Calculated properties

Task: estimate the HSE06 hybrid DFT result for the H_i–V_Si complex in α-quartz silicon(IV) oxide (P3221) (charge +1, spin 1, about C1 symmetry, nucleus: O with 2 Si at 1.69 to 1.70 Å, part of the defect, 2.87 Å from the atom with the most spin).
Answer: smallest-magnitude principal value of the ¹⁷O hyperfine tensor 0.79 MHz, intermediate-magnitude principal value of the ¹⁷O hyperfine tensor 1.28 MHz, ¹⁷O principal hyperfine coupling constant (largest in magnitude) 1.74 MHz and core correction A_1c to the ¹⁷O Fermi-contact hyperfine coupling 0.01 MHz

Task: estimate the r2SCAN meta-GGA result for an O atom (bonded to 1 In and 2 Ga; 3.76 Å from the defect) at interstitial H (charge +1; as a hydroxyl; nearest metals Ga at 2.4 Å, Ga at 2.5 Å, In at 2.7 Å, Ga at 2.8 Å and Ga at 3.0 Å) in a-InGaO (In:Ga = 1:5) (remark: such values missed their lab check; a learned potential made the glass).
Answer: NQCC C_Q for ¹⁷O 4.00 MHz and quadrupolar asymmetry parameter η_Q 0.41